crystal; space group; system; functional; remark; result
low-temperature orthorhombic CuLa2O4; -; Pb_La, substitution level 1/8; r²SCAN; doubtful: the average over energy may be far from the value at the Fermi level itself, and can even change the other way; density of states within about 0.4 eV of the Fermi energy 0.150 states/eV per atom
FeCd4OSe4; I-4; -; SCAN+rVV10; doubtful: the run may have ended in a false, metastable or unconverged electronic or spin state; "density of states within about 0.4 eV of the Fermi energy 0.283 states/eV per atom; spin polarisation of the electronic states near the Fermi level -96.72 %"
Ga2IrTi5; I4/mmm; Ga_Ti^{×} (next to 2 Ga, 4 Ir and 8 Ti), 32-atom simulation cell; HSE06; -; density of states within about 0.4 eV of the Fermi energy 0.506 states/eV per atom
Cu4Zn8Sn; C2/m; neutral Cu-on-Zn antisite (10-fold site), 26-atom cell; r2SCAN+D3(BJ); -; density of states within about 0.4 eV of the Fermi energy 0.282 states/eV per atom
AlB2-type ScB2; P6/mmm; O substituting for B, 1 in 16; HSE06; -; density of states within about 0.4 eV of the Fermi energy 0.205 states/eV per atom
LaPd5P; P4/mmm; Ba substituting for La, 1 in 4; vdW-DF; -; density of states within about 0.4 eV of the Fermi energy 0.353 states/eV per atom
Pt14MnNb; P4/mmm; -; PBEsol; -; "density of states within about 0.4 eV of the Fermi energy 1.024 states/eV per atom; spin polarisation of the electronic states near the Fermi level 9.27 %; maximum site-projected spin moment 3.698 μ_B"
Al6Ni3Co2Rh; Amm2; Co_Al^{×} (next to 6 Al, 4 Co, 2 Ni and 2 Rh), 24-atom simulation cell; r²SCAN; doubtful: the cells may be in different spin or electronic states, so their differences needn't come from the stated change; density of states within about 0.4 eV of the Fermi energy 0.417 states/eV per atom